Computed values

Crystal	Symmetry	Theory	Result
BaPa₂O₆	I4/mmm	DFT (r2SCAN)	ion-clamped dielectric constant 5.12; wavenumber of the lowest optical phonon at the Γ point 80 cm-1; maximum zone-center phonon frequency with LO-TO splitting 623 cm-1
Ca3MnFe2O8	Pmn21	hybrid DFT (HSE06)	theoretical lowest direct bandgap 3.04 eV
PbVO₃	P4/nmm	DFT (r2SCAN)	formation energy from the elements -1.94 eV per atom
demicheleite-(Cl) (bismuth thiochloride)	-	vdW-DF3-opt2	total magnetic moment per atom 0.00 μ_B/atom
C₂N₄Se₂	C2/m	r2SCAN+D4	mass density 3.05 g/cm^3; E_compound − E_competing phases 512 meV per atom
BaBiO₂F	P4/nmm	r2SCANh	theoretical lowest direct bandgap 2.50 eV; mass density 6.99 g/cm^3; E_compound − E_competing phases 120 meV per atom
MgBeSiC₂	P2/m	HSEsol	total magnetic moment per atom 0.00 μ_B/atom
YRh₃B₂	P6/mmm	DFT (r2SCAN)	modulus of elasticity in shear 113.6 GPa; tensile modulus 292 GPa
Sc₂ClF₅	Amm2	r2SCAN+rVV10	formation energy from the elements -3.93 eV per atom
MnSO4·H2O	C2/c	r2SCAN+U+rVV10	total magnetic moment per atom 0.00 μ_B/atom
CaOs₄Al₈	I4/mmm	DFT (r2SCAN)	mass density 8.22 g/cm^3; E_compound − E_competing phases 166 meV per atom; cohesive energy of the solid 5.29 eV per atom; electronic DOS g(E_F) 0.51 per eV per atom
Cu3Au-type HfPt₃	-	DFT (r2SCAN)	bulk modulus B_0 252 GPa